Calculated properties

Hf$_2$TaNbGe$_2$ in Immm, (100) face, 7.6 Å film; r2SCAN meta-GGA; mean density of states in a window of roughly ±0.2 eV centred on E$_F$: 1.002 states/eV per atom
CaYAuGe in F$\bar{4}$3m, (110) face, 5.0 Å film; r2SCAN+SOC; electron affinity: 2.8 eV
Cd$_4$S$_3$Te in Cm, (010) face, 6.4 Å film; BLYP; calculated band-gap energy: 2.0 eV
Sc$_3$BiTe$_2$ in Immm; HSE12s; mean density of states in a window of roughly ±0.2 eV centred on E$_F$: 0.513 states/eV per atom
Y$_4$N$_3$ in Pm$\bar{3}$m, C replacing N (C$_{N}$), 1 in 24; r2SCAN meta-GGA; lattice constant a: 4.908 Å; average distance from the dopant site to its 6 nearest neighbors: 2.460 Å; volume change per atom: 0.517 %
Ba$_2$SrAlO in P4/mmm; DFT-LDA; atomic volume: 29 A^3/atom
NbRh in P2/m, (001) face, 18.0 Å film; DFT-LDA (remark: doubtful: it includes the strain energy of another functional's geometry); E$_{surf}$: 2.6 J m-2
NaSr$_4$Ta$_3$O$_{12}$ in Im$\bar{3}$m; TM (remark: doubtful: it includes the strain energy of another functional's geometry); formation energy from the elements: -3.0 eV atom⁻¹
MgInBr$_3$ in Pnma, Te replacing Br (Te$_{Br}$) (1-fold site), 4.17% Te; PBE0; calculated E$_{gap}$ (HOMO-LUMO): 1.363 eV; total spin moment per cell: 1 μB; largest on-site spin moment: 0.308 μB
TaCrN in P31m, (10-10) surface, 8.7 Å film; r2SCAN meta-GGA (remark: doubtful); mean density of states in a window of roughly ±0.2 eV centred on E$_F$: 0.525 states/eV per atom; electron spin polarization in an energy window around E$_F$: -0.01 %; largest on-site spin moment: 2.433 μB
Mn$_2$IrN in P$\bar{6}$m2, (11$\bar{2}$0) face, 11.9 Å film; MACE-MPA-0 (machine-learned potential); E$_{surf}$: 2.4 J m-2
Sr$_2$Pt$_3$ZnGe$_4$ in C222, Sn replacing Ge (Sn$_{Ge}$) (site 3 of 3), 1 in 12; r2SCAN meta-GGA; ΔE$_{sub}$: -0.2 eV
HfZr3Se8 in R-3m; HISS+SOC; calculated minimum direct band gap: 1.036 eV; m$_h$* (harmonic average over directions): 0.268 m0
Sc$_4$RhPdGa$_2$ in R$\bar{3}$m, neutral Ga-on-Sc antisite (Ga$_{Sc}$) (next to 4 Ga, 1 Pd and 3 Rh), 32-atom cell; r2SCAN meta-GGA; mean outward NN displacement Δr around the defect: -0.008 Å; largest displacement of a host atom: 0.339 Å
MnTe$_2$S$_6$ in C2/m, neutral F interstitial (F$_{i}$), 27-atom cell, from the pure elements; DFT-LDA (remark: doubtful: it includes the strain energy of another functional's geometry); formation enthalpy: -1.6 eV
PtGaSi in P4/nmm, neutral Si vacancy (V$_{Si}$), 24-atom cell, from the pure elements; MS0 (remark: doubtful: it includes the strain energy of another functional's geometry); formation enthalpy: 1.2 eV
Zr$_2$CoNiGe$_2$ in Pmc2$_1$; r2SCAN+rVV10; atomic volume: 15 A^3/atom
HfCoGe in Pnma, (001) face, 7.1 Å film; HISS; mean density of states in a window of roughly ±0.2 eV centred on E$_F$: 0.344 states/eV per atom
V6Mo, (100) film, about 9 Å thick ({332} on the underlying cubic axes); r2SCAN meta-GGA; calculated band-gap energy: 0.0 eV
Ga$_2$AsSb in P3m1, Al replacing Ga (Al$_{Ga}$) (next to 4 Sb), 1 in 16; r2SCAN meta-GGA; lattice constant a: 4.171 Å; lattice constant c: 13.74 Å; average distance from the dopant site to its 4 nearest neighbors: 2.621 Å; volume change per atom: 0.138 %
Ru4Pt in P63/mmc, (10-10) surface, 4.7 Å film; r2SCAN+rVV10+SOC; workfunction: 5.2 eV
InBi$_3$Te$_4$ in I4/mmm; HSE03; calculated band-gap energy: 0.0 eV
MgHf5Ir6 in C2/m, Ru substituting for Ir (next to 6 Hf, 4 Ir and 2 Mg), 1 in 12; r2SCAN+rVV10; ΔE$_{sub}$: 0.3 eV
2H-NbTe2 in P63/mmc; vdW-DF-cx; mean density of states in a window of roughly ±0.4 eV centred on E$_F$: 0.783 states/eV per atom